Computed values

## Sc₃Hf₃MnBi₂ (P-62m), neutral missing Bi atom, supercell of 27 atoms
HSE06 hybrid DFT results
density of states within about 0.4 eV of the Fermi level: 0.506 states/eV per atom
spin polarisation near the Fermi level: 32.99 %
net spin moment of the cell: 8.262 μB
largest spin moment on one atom: 3.179 μB

## Ba₂IrO₆ (Fm-3m), (110) slab, 8.6-Å-thick slab
r2SCAN meta-GGA results
density of states within about 0.2 eV of the Fermi level: 0.788 states/eV per atom

## ZrP₂O₆F₂ (P-3m1), 2D sheet, N = 2 layers
HSE06+D3 results
computed smallest direct gap: 6.131 eV

## Mg₂ZrPt₃ (P4/mmm), Sc-for-Zr substitution, sublattice concentration 1/4
r2SCAN meta-GGA results
substitution energy: -0.50 eV

## Pb5STe2Se2 (Imm2)
SevenNet-l3i5 (machine-learned potential) results
energy of formation: -0.48 eV per atom

## Y5Sc4Rh4 (I4/m), (101) surface, 11.8 Å film
r2SCAN+rVV10+SOC results
work function: 3.15 eV

## KH₂N (P2₁2₁2), (100) slab, 9.2-Å-thick slab
HSE06 hybrid DFT results
computed band gap: 3.06 eV

## Co₄Ni₃ (Immm), (110) slab, 4.0-Å-thick slab
DFT (PBEsol) results
mean distance to the nearest neighbour: 2.363 Å
distance between the film's outermost nuclei: 1.954 Å
shortest distance between two atoms: 2.340 Å

## ZnSnBi2 (I-42d)
DFT (PBEsol) results
bulk modulus: 40 GPa

## W₅Cr₃N₈ (P3m1), Ti-for-Cr substitution (site 1 of 3), with 16.7% titanium
HSE06 hybrid DFT results
density of states within about 0.4 eV of the Fermi level: 0.265 states/eV per atom
spin polarisation near the Fermi level: 10.74 %
net spin moment of the cell: 11.32 μB
largest spin moment on one atom: 2.013 μB

## BaMgSi (Pnma), (010) slab, 11.9-Å-thick slab
PBEsol+D3 results
electron affinity: 2.46 eV

## ordered AgCd₀.₅Zn₁.₅GaS₄ (P1), Cl-for-S substitution (site 2 of 8), sublattice concentration 1/16
r2SCAN+D3(BJ)-ATM results
net spin moment of the cell: 1 μB
largest spin moment on one atom: 0.252 μB

## SnPO3F (P21/c), sheet, 1 layer
vdW-DF-cx results
computed band gap: 3.65 eV

## V11Cr (Cmmm), (010) surface, 18.8 Å film
DFT (PBEsol) results
surface energy: 2.72 J/m²

## LaCuGa (P31m), Mg-for-Cu substitution (next to 3 Ga and 6 La), sublattice concentration 1/18
DFT (PBEsol) results
substitution energy: 0.89 eV

## HfCu₂ (P6/mmm), (10-11) slab, 6.7-Å-thick slab
r2SCAN meta-GGA results
work function: 4.00 eV